DFT results

Compound	System	Theory	Remark	q (E_VBM ≤ E_F ≤ E_CBM, Si0.75Ge0.25) [e]
Sb on Si's site near the interface of pseudomorphic Si0.75Ge0.25 on Si(001)	2.0 Å on the Si side of interface 1, site bonded to 4 Si atoms	HSE06	one site in one model; shallow levels aren't counted	1
O dangling bond (backed by one Si) with F in place of the O near the interface of SiO2 on Si0.75Ge0.25(001) strained to Si	depth in a-SiO2 = 5.4 Å, relative to interface 1	HSE06	one site in one model; shallow levels aren't counted	0.00